Q: What does r2SCAN+rVV10 give for a neutral Sb atom on As's site in clean AlAs(001) with the c(4×4)β reconstruction (1.28 nm² supercell)?
A: The mean length of the Sb atom's bonds to the host (in the top atomic layer) is 2.70 Å, the mean length of the Sb atom's bonds to the host (in the second atomic layer (a fourfold site next to two anions)) is 2.67 Å, the mean length of the Sb atom's bonds to the host (in the second atomic layer (a threefold site next to one anion)) is 2.67 Å, the mean length of the Sb atom's bonds to the host (in the fourth atomic layer) is 2.65 Å, the mean length of the Sb atom's bonds to the host (in the sixth atomic layer) is 2.60 Å and the mean length of the Sb atom's bonds to the host (in the eighth atomic layer) is 2.61 Å.